[DFT-PBEsol] monoclinic Ga3ScO6 [Cm], under biaxial strain of -3.6% in the (001) plane: longest distance from Ga to its first shell of neighbours = 2.045 Å, strain normal to the (001) plane = 2.729 %
[DFT-r2SCAN] GaAl2N3 [C222], at 5 GPa: longest distance from Ga to its first shell of neighbours = 1.938 Å, change in volume = -2.279 %
[DFT-PBEsol] beta-Ga2O3 [C2/m], under biaxial strain of +0.75% in the (010) plane: longest distance from Ga to its first shell of neighbours = 2.083 Å, strain normal to the (010) plane = -0.433 %
[DFT-PBEsol] monoclinic InGaSeTe [Cm], under biaxial strain of -1% in the (100) plane: longest distance from Ga to its first shell of neighbours = 2.977 Å, strain normal to the (100) plane = 0.769 %
[DFT (LDA)] orthorhombic In2Ga2SeTe3 [Fmm2], under biaxial strain of -1.5% in the (001) plane: longest distance from Ga to its first shell of neighbours = 2.636 Å, strain normal to the (001) plane = 1.121 %
[DFT-PBEsol] monoclinic In2GaAl3P6 [Cm], uniaxially strained by +2% along [010]: longest distance from Ga to its first shell of neighbours = 2.412 Å, mean transverse strain = -0.538 %
[DFT-PBEsol] GaAl7N8 [Pmm2], +1.5% uniaxial strain along [001]: longest distance from Ga to its first shell of neighbours = 1.949 Å, mean transverse strain = -0.519 %
[DFT-PBE] ScGaAlN3 [Imm2]: longest distance from Ga to its first shell of neighbours = 2.212 Å
[PBE+D3(BJ)] In3GaTeSe3 [Cm], +1% uniaxial strain along [001]: longest distance from Ga to its first shell of neighbours = 2.673 Å, mean transverse strain = -0.290 %
[DFT-PBE] orthorhombic Ga2Al2AsP3 [Fmm2], uniaxially strained by +2% along [010]: longest distance from Ga to its first shell of neighbours = 2.468 Å, mean transverse strain = -0.465 %
[DFT-PBE] monoclinic In2GaAlN4 [Cm], uniaxially strained by +2% along [100]: longest distance from Ga to its first shell of neighbours = 2.037 Å, mean transverse strain = -0.529 %
[DFT-PBE] orthorhombic TlGaSe2 [I222], uniaxially strained by +3% along [010]: longest distance from Ga to its first shell of neighbours = 4.076 Å, mean transverse strain = -0.872 %